Simulation summary

the reaction CH3CH2C(O)CHCHCHCH* + O* → CH3CH2C(O)CCHCHCH* + OH* on Co(0001)
functional: rev-vdW-DF2
remark: this method missed its lab check
energy barrier measured from the isolated adsorbed reactants: 1.43 eV

the reaction CH3NC(CH3)NCH* + O* → CH3NC(CH3)NC* + OH* on Ru(0001)
functional: r2SCAN+rVV10//rev-vdW-DF2
remark: the same calculation in rev-vdW-DF2 missed its lab check
energy barrier measured from the isolated adsorbed reactants: 1.84 eV

elementary step CHCHCHCHCHO* + O* → CHCHCHCCHO* + OH* on Ir(111)
functional: RPBE//rev-vdW-DF2
energy barrier measured from the isolated adsorbed reactants: 1.16 eV

the reaction AlH(CH3)2Cl* + CoCl* → Al(CH3)2Cl* + CoHCl* on Al/Co-terminated CoAl(110)
functional: r2SCAN+rVV10//rev-vdW-DF2
remark: the same calculation in rev-vdW-DF2 missed its lab check; the energy of spin polarization is rev-vdW-DF2's; the program warned about an electronic state; may be too high, as its change with spin is borrowed; the path may rise further; only an estimate, as no saddle converged; the slab's lower magnetic state isn't used
energy barrier measured from the isolated adsorbed reactants: 0.65 eV

elementary step CH3C(O)2CHC(CH3)O* + O* → CH3C(O)2CHC(CH2)O* + OH* on Mo(110)
functional: RPBE//rev-vdW-DF2
remark: the barrier may be too low, as DFT didn't follow the whole path
energy barrier measured from the isolated adsorbed reactants: 1.31 eV

reaction TiCpCl2* + AlH3Cl* → TiHCpCl2* + AlH2Cl* on Al-terminated γ-TiAl(110)
functional: rev-vdW-DF2
remark: this method missed its lab check; a bond is so stretched that an adsorbate may be little more than its pieces; the barrier may be far too high, as the path may not begin at the reactant's lowest pose; further bonds break past the saddle
energy barrier measured from the isolated adsorbed reactants: 0.36 eV

reaction of adsorbed N(CH3)2 with adsorbed NH3 to form adsorbed HN(CH3)2 and NH2 on W(110)
functional: rev-vdW-DF2
remark: this method missed its lab check
energy barrier measured from the isolated adsorbed reactants: 0.75 eV

reaction TiCpCl3* + H* → TiCpCl2* + HCl* on Si-terminated C49-TiSi2(021) (axes a < c < b)
functional: r2SCAN+rVV10//rev-vdW-DF2
remark: the same calculation in rev-vdW-DF2 missed its lab check; only an estimate, as no saddle converged
energy barrier measured from the isolated adsorbed reactants: 1.29 eV

elementary step CH2C(N)CH2O* + O* → CH2C(N)CHO* + OH* on Cu(111)
functional: optB88-vdW//rev-vdW-DF2
remark: the same calculation in rev-vdW-DF2 missed its lab check
energy barrier measured from the isolated adsorbed reactants: 1.03 eV

the reaction H2* + Cl* → HCl* + H* on Rh(111) precovered with 4.0 Cl per nm², 1.01 nm² cell
functional: RPBE//rev-vdW-DF2
remark: a stray imaginary mode, so a lower structure may lie near; DFT didn't follow the whole path; the top lies below the separated reactants or products
energy barrier measured from the isolated adsorbed reactants: 0.20 eV

reaction Ti(Cp)* + H* → Ti* + CpH* on Si-terminated TiSi(210) (axes b < c < a)
functional: RPBE//rev-vdW-DF2
remark: a lower minimum lies just before the saddle; only an estimate, as no saddle converged
energy barrier measured from the isolated adsorbed reactants: 2.83 eV

the reaction TaH3Cp2* + H* → TaH3(Cp)* + CpH* on Si-terminated TaSi2(10-12)
functional: optB88-vdW//rev-vdW-DF2
remark: the same calculation in rev-vdW-DF2 missed its lab check; a lower path, on which other bonds change too, may exist; only an estimate, as no saddle converged; further bonds break past the saddle
energy barrier measured from the isolated adsorbed reactants: 1.65 eV

the reaction Al(CH3CH(CH2)CH3)3Cl* + NiCl* → Al(CH3CH(CH2)CH3)2Cl* + Ni(CH3CH(CH2)CH3)Cl* on Al/Ni-terminated NiAl(110)
functional: r2SCAN+rVV10//rev-vdW-DF2
remark: the same calculation in rev-vdW-DF2 missed its lab check; only an estimate, as no saddle converged
energy barrier measured from the isolated adsorbed reactants: 0.22 eV

the reaction MoH2Cp2* + H* → MoH2(Cp)* + CpH* on Si-terminated tetragonal MoSi2(112)
functional: r2SCAN+rVV10//rev-vdW-DF2
remark: the same calculation in rev-vdW-DF2 missed its lab check; the path may rise further; only an estimate, as no saddle converged; further bonds break past the saddle
energy barrier measured from the isolated adsorbed reactants: 1.91 eV

Cl ligand transfer (C5H5)TiCl3(a) + AlI2(a) → (C5H5)TiCl2(a) + AlClI2(a) on the (110) face of Al3Ti terminated by aluminum
functional: r2SCAN+rVV10//rev-vdW-DF2
remark: the same calculation in rev-vdW-DF2 missed its lab check; may include the slab's own magnetism; the program warned about an electronic state; the path may rise further; only an estimate, as no saddle converged
energy barrier measured from the isolated adsorbed reactants: 0.14 eV

elementary step AlCl3* + RhCl3* → AlCl4* + RhCl2* on Al/Rh-terminated RhAl(110)
functional: r2SCAN+rVV10//rev-vdW-DF2
remark: the same calculation in rev-vdW-DF2 missed its lab check; close to its periodic image, so may depend on the cell's size; an earlier saddle may be higher; further bonds break past the saddle
energy barrier measured from the isolated adsorbed reactants: 0.19 eV